Calculated properties

## β-Si3N4(0001) surface terminated with 6.0 OH nm⁻² and 6.0 NH nm⁻², reaction O-H* + RuCpEt(CO)2 → O-RuEt(CO)2* + CpH (RuCpEt(CO)2 = dicarbonyl(cyclopentadienyl)(ethyl)ruthenium), 1.50 nm² of surface per supercell
r2SCAN+rVV10 results
remark: not checked against measurements; the slab has a lower form
reaction energy from the separated reactants to the adsorbed products: 0.30 eV
overall reaction energy, separated reactants to separated products: 1.31 eV
energy required to desorb the gaseous product: 1.00 eV

## tetragonal (P42/nmc) Hf0.5Zr0.5O2 with Be on 3.12% of the cation sites and compensating vacancies on 1.56% of the O sites, clamped to the polar phase's (111) plane at +2% biaxial strain, in its own lowest orientation, one quasi-random Zr16Hf15BeO63 cell
r2SCAN+rVV10 results
remark: the tetragonal cell is distorted, and is tetragonal only on average
crystal density: 7.926 g/cc
effective polar phonon frequency: 267 1/cm

## GaN, interstitial tungsten atom, total magnetic moment 1 μB for q = +1 and 0 μB for q = 0
r2SCAN + one-dimensional multiphonon theory with HSE06 coupling results
remark: the same atoms are lower as another defect; other routes probably dominate; such values missed their lab check badly, and real capture can be far faster
direct multiphonon electron capture cross-section at 300 K, charge state +1: 4.9e-17 cm²

## Si, interstitial nitrogen atom next to substitutional carbon, charge 0, spin 1/2, about C1 symmetry, nucleus: N with 3 Si at 1.73 to 1.79 Å, part of the defect, 1.73 Å from the atom with the most spin
PBEsol on HSE06 geometries results
¹⁴N isotropic hyperfine coupling constant: 4.25 MHz
¹⁴N anisotropic hyperfine constant b (A∥ = a + 2b): 0.61 MHz
¹⁴N nuclear quadrupole coupling constant: -2.21 MHz
atomic spin population (Voronoi partitioning): 0.015 electrons